Formula	Space group	Functional	Remark	Result
CdZnO (12.5% Cd)/ZnO heterojunction on Cd0.125Zn0.875O(10−10)	-	HSE06 with spin–orbit coupling	this method failed a lab check: barrier for holes	hole barrier from the first layer into the second 0.0126 eV
cubic Al(110) on a cubic Rb2O(110) substrate, coincidence cell 3	-	r2SCAN+rVV10	-	shortest distance across 1.74 Å; interface dipole 3.31 eV
Sc4O4Se3	Amm2	r²SCAN	-	electronic permittivity by r2SCAN 11.49
SiC(110) [F-43m] on a cubic ZrCoBi(110) substrate	-	r2SCAN+rVV10	-	work of separation 3.01 J/m²; shortest distance across 2.01 Å; interface dipole 1.39 eV